First-principles data

compound  case  functional  remark  result
pristine am-InGaZnO₄ surface  surface Zn atom (bonded to 3 O, and to Cl of the adsorbate; 1.6 Å below the adsorbate-free surface's top heavy atom) beside intact adsorbed ZnCl2, adsorption density 0.86 nm⁻²  r2SCAN ΔSCF on r2SCAN+rVV10 geometries  its lab check passed, but had no case like this; one small patch, and a learned potential made the glass  Zn 2p3/2 CLS relative to the substrate component 0.65 eV; Zn 2p3/2 CLS in the initial-state approximation, relative to the substrate peak 0.57 eV; core-hole screening contribution to the Zn 2p3/2 BE shift relative to the substrate signal 0.08 eV
hydroxylated wurtzite ZnO(0001), with 5.6 bridging OH per nm²  Zn atom (in C2H5O3Zn; bonded to O, and to 2 O of the surface) of the adsorbed product of the step O-ZnEt* + O3 → O-Zn(OOOEt)* (earlier: ZnEt2 binds at O-H and loses Et as C2H6), coverage 0.92 per nm²  HSE06 ΔSCF on r2SCAN+rVV10 geometries  not checked against measurements; the slab has an unscreened polarization field; the product may have lower forms  core-level Zn 2p3/2 binding-energy shift (relative to Zn bonded to 2 C in gaseous ZnEt2) -3.31 eV